DFT results

* Ce2CoZrO6 (Fm-3m): GGA-PBE density of states within about 0.2 eV of the Fermi level 1.457 states/eV per atom, spin polarisation near the Fermi level 99.98 %, largest spin moment on one atom 1.132 μB
* PtSeTe (P3m1): PBE+D3(BJ) density of states within about 0.2 eV of the Fermi level 0.339 states/eV per atom, mean Fermi velocity 5.219 10⁵ m/s